First-principles data

DFT (r2SCAN) run on antipolar orthorhombic ZrO2 (Pbca) with 12.5 cat.% Y, 6.25 cat.% Si and charge-compensating oxygen vacancies (3.12% of O sites), stress-free, one quasi-random Zr26Y4Si2O62 cell (remark: not checked against measurements) finished: computed energy gap (counting any defect levels) = 4.18 eV
optB86b-vdW run on 5-layer stack of WS2 in AbA BcB CaC BcB CaC stacking, sites lettered from the bottom, anions in capitals (remark: not checked against measurements) finished: computed energy gap = 1.11 eV
HSE06 on r²SCAN+rVV10 geometries run on wurtzite AlN with 50% Ga on the cation sublattice, stress-free, one quasi-random Al24Ga24N48 cell, lowest unconstrained path found for polarization reversal in 48 formula units finished: computed energy gap (at the transition state) = 4.04 eV
HSE06 on r²SCAN+rVV10 geometries run on antipolar orthorhombic ZrO2 (Pbca) with 6.25 cat.% Al, 6.25 cat.% Gd and charge-compensating oxygen vacancies (3.12% of O sites), stress-free, one quasi-random Zr28Al2Gd2O62 cell (remark: not checked against measurements; 4f levels left out) finished: computed energy gap (counting any defect levels) = 5.34 eV